At the PBE+D3(BJ) level, an arsenic-on-selenium substitution (site 4 of 5) in Hf₃SSe₅ (No. 156) (20% As doping) (remark: doubtful) shows a net spin magnetic moment per cell of 0.109 μ_B and a highest spin moment of any atom of 0.043 μ_B.

According to DFT (PBE), Br substituting for S (site 2 of 2) in KS (P-62m) (8.33% Br) (remark: doubtful: the moment doesn't fit the electron count, so bands are partly filled on this k-mesh) has a net spin magnetic moment per cell of 0.805 μ_B and a highest spin moment of any atom of 0.222 μ_B.

According to DFT (PBEsol), Na₄Br₃Cl (No. 221) has a static ε_r of 7.

According to HSE06 hybrid DFT, the (010) surface plane of potassium trichlorocadmate (No. 62) (slab thickness = 4.1 Å) has an electron affinity (EA) of 2.9 eV.

According to DFT (PBE), a neutral missing silver atom in AgAl (No. 187) (36-atom supercell) (remark: doubtful) has an electronic density of states near the Fermi level (within about 0.4 eV) of 0.258 states/eV per atom.

At the DFT (PBE) level, a titanium-on-niobium substitution in TaNbO₅ (No. 6) (1/4 substitution) shows an energy of substitution of 1.2 eV.

At the WC level, La₂CeIr₉ (No. 160) (remark: doubtful: it includes the strain energy of another functional's geometry) shows a mixing enthalpy with respect to R-3m LaIr₃ and R-3m CeIr₃ of 2.233 meV/atom.

At the PET-OMAD-S (machine-learned potential) level, SrPd₂Ge₂ (No. 139) shows an E_form of -0.7 eV per atom.

According to PBE0@PBE, the (110) surface of zinc-blende GaSb (F-43m) (17.1 Å film) has an electron affinity (EA) of 3.4 eV. As measured, it has an electron affinity of 4.06 eV (single crystal, (110) face, photoelectric threshold minus gap).

At the PET-OMat-S (machine-learned potential) level, a neutral lithium antisite on the tantalum site in Li₂TaNbO₆ (No. 146) (pure-element reservoirs, 40-atom supercell) shows a defect formation enthalpy ΔH_f of 12.2 eV.

At the DFT (PBE) level, ZrN (Immm) shows a cell length a of 3.248 Å, a b lattice parameter of 3.251 Å, a c lattice constant of 4.598 Å, a density of 7.199 g/cc, a mean nearest-neighbour distance of 2.298 Å and an avg. distance from N to its 6 NNs of 2.298 Å. In the lab, ZrN (Fm-3m) shows a density of 7.29 g/cm³.

According to DFT (PBEsol), a phosphorus-on-oxygen substitution in cubic antiperovskite Na₃OCl (12.5% P doping) has a net spin magnetic moment per cell of 0.997 μ_B and a highest spin moment of any atom of 0.309 μ_B.

At the PET-MAD-S 1.6+D3(BJ) (machine-learned potential) level, Cs2MgCdBr6 (P-3m1) shows an E_form of -1.9 eV per atom.

According to PET-MAD-S 1.6 (machine-learned potential), a tungsten-on-niobium substitution in rhombohedral potassium metaniobate (1/7 substitution) has an energy of substitution of 2.2 eV.

According to DFT (PBEsol), an iodine-on-chlorine substitution in a sheet of yttrium monochloride (1/18 substitution) has an electron work function of 4.7 eV.

According to DFT (PBEsol), a selenium-on-nitrogen substitution in iron mononitride (No. 119) (doped with 12.5% selenium and biaxially strained by +2.4% in the (001) plane) (remark: doubtful) has a net spin magnetic moment per cell of 2.827 μ_B.